AgSc3As2Se2 (P-4m2) was studied in r²SCAN (remark: without LO-TO splitting), where its highest zone-center phonon equals 290 cm-1.